Calculated properties

Crystal  Symmetry  Case  Theory  Result
CsCl-type MgAu(110) slab  -  20.8 Å film  GGA-PBEsol  mean distance to the nearest neighbour 2.808 Å; distance between the film's outermost nuclei 18.59 Å; shortest distance between two atoms 2.760 Å
tetragonal HfCoNiSi2(100) slab  I-4m2  7.5 Å film  GGA-PBE  mean distance to the nearest neighbour 2.321 Å; distance between the film's outermost nuclei 6.029 Å; shortest distance between two atoms 2.201 Å
MoSeTe  P3m1  sheet, 4 layers  rev-vdW-DF2  mean distance to the nearest neighbour 2.610 Å; height between the outermost atoms 23.63 Å; mean spacing of the layers 6.686 Å
monoclinic Pb3Se2Te(010) slab  C2/m  13.4 Å film  GGA-PBE  mean distance to the nearest neighbour 2.946 Å; distance between the film's outermost nuclei 11.67 Å; shortest distance between two atoms 2.904 Å
Pt2GeSi  P21/c  (001) surface, 11.0 Å film  GGA-PBEsol  mean distance to the nearest neighbour 2.410 Å; distance between the film's outermost nuclei 9.451 Å; shortest distance between two atoms 2.334 Å
orthorhombic ordered Zr0.5Ti0.5Si(100) slab  Pmn21  5.6 Å film  GGA-PBE  mean distance to the nearest neighbour 2.505 Å; distance between the film's outermost nuclei 3.925 Å; shortest distance between two atoms 2.400 Å
orthorhombic VWMoSi6(100) slab  Fmm2  6.8 Å film  GGA-PBE  mean distance to the nearest neighbour 2.538 Å; distance between the film's outermost nuclei 4.597 Å; shortest distance between two atoms 2.507 Å
WCu  P4/nmm  (100) surface, 4.8 Å film  GGA-PBEsol  mean distance to the nearest neighbour 2.476 Å; distance between the film's outermost nuclei 3.236 Å; shortest distance between two atoms 2.403 Å